First-principles data

Task: estimate the PET-OMAD-S (machine-learned potential) result for ZnTeO₄ (#13) (remark: without LO-TO splitting).
Answer: top optical phonon 728 cm-1

Task: estimate the DD-RSH-CAM result for KAgMgS₂ (#13).
Answer: computed smallest direct gap 4.168 eV

Task: estimate the LDA result for Mg₃AlGaS₆ (#160) (remark: doubtful: it includes the strain energy of another functional's geometry).
Answer: energy of formation -1.17 eV/atom

Task: estimate the r²SCAN result for Ta₂CoAl₃ (#166).
Answer: volume 14.5 Å³/atom

Q: What does PBEsol+D3 give for Na₂SrSnS₄ (#121)?
A: The lowest optical phonon at the zone centre (negative if imaginary) is 75.85 cm⁻¹.

Task: estimate the PET-OMAD-S (machine-learned potential) result for rhombohedral Sb (+2.25% shear strain between [1-100] and [0001]).
Answer: lowest optical phonon at the zone centre (negative if imaginary) 86.35 cm⁻¹

Task: estimate the r²SCAN result for MnGe (P6/mmm).
Answer: density 6.964 g/cm³, mean distance to the nearest neighbour 2.520 Å, lattice constant a 5.073 Å, lattice constant c 4.095 Å and mean distance from the Ge site to its 6 nearest neighbours 2.524 Å

Q: What does PBEsol give for Zr₄CoNi (#97)?
A: The density of states within about 0.4 eV of the Fermi level is 1.171 states/eV per atom, the highest zone-centre vibration of the computed cell is 216.7 cm⁻¹ and the energy of mixing from Zr2Co and Zr2Ni in the I4/mcm structure is 0.465 meV/atom.

Q: What does PBEsol give for La₂ZnGe (#225)?
A: The bulk modulus is 61 GPa.

Q: What does PET-OMat-S (machine-learned potential) give for HgAl₂Se₄ (#111) (remark: without LO-TO splitting)?
A: The top optical phonon is 380 cm-1.

Task: estimate the SevenNet-0 (machine-learned potential) result for Ga3Al2P2Sb3 (R3m) (on the lattice of Ga3Al2As2Sb3) (remark: without LO-TO splitting).
Answer: top optical phonon 386 cm-1

Task: estimate the PET-MAD-S 1.6 (machine-learned potential) result for ZrCuAl₂ (#123).
Answer: elastic constant C44 90.36 GPa, Poisson's ratio (Hill average) 0.228, longitudinal speed of sound in a polycrystal 6.088 km/s, transverse speed of sound in a polycrystal 3.616 km/s and elastic Debye temperature 472.6 K